Computed values

Q: What does transition-state theory on rev-vdW-DF2//r²SCAN+rVV10 (no better than guessing on published processes) give for the initial uptake of bis(cyclopentadienyl)ruthenium with no inhibitor on bare Co(0001) as against amorphous SiO2 with 4.1 × 10¹⁴ OH/cm² (precursor gas at 10 Pa) (remark: this method missed its lab check on sticking probabilities; first steps on ideal surfaces, not a film's selectivity; one patch of a glass that a learned potential made; the slab has a lower form; this approach missed its lab check on selectivity; uptake on Co(0001) may be too high)?
A: The log10 of the uptake rate ratio of Co(0001) to SiO2 at 150 °C is 18.1, the log10 of the uptake rate ratio of Co(0001) to SiO2 at 250 °C is 14.6 and the log10 of the uptake rate ratio of Co(0001) to SiO2 at 350 °C is 12.2.